{"formula": "hydroxylated wurtzite ZnO(10-10) slab with surface densities of 3.0 terminal OH, 3.0 bridging OH and 3.0 H2O per nm²", "case": "surface O atom (bonded to H and Zn, and to Ga of the adsorbate; donating an H bond to O; level with the adsorbate-free surface's top heavy atom) beside the adsorbed product of the step O-H* + GaMe3 → O-GaMe2* + CH4, areal coverage of 0.75 per square nanometer", "xc": "HSE06 ΔSCF on r2SCAN+rVV10 geometries", "remark": "its lab check passed, but had no case like this; the product may have lower forms", "O 1s core-level binding energy (CLBE, from the surface's pre-adsorption vacuum level, aligned to one measured peak) [eV]": 535.96, "O 1s binding energy shift relative to the substrate peak [eV]": 1.01}
{"formula": "(2×2)-O_fcc/Ir(111) at θ_O = 0.25", "case": "surface O atom (bonded to 3 Ir, and to Si of the adsorbate; 0.3 Å above the adsorbate-free surface's top heavy atom) beside intact adsorbed SiBr4, areal coverage of 0.98 per square nanometer", "xc": "RPBE ΔSCF on r2SCAN+rVV10 geometries", "remark": "its lab check passed, but had no case like this; at best metastable, as a reacted form is lower", "BE(O 1s) relative to the Fermi edge with single-line experimental calibration [eV]": 530.30}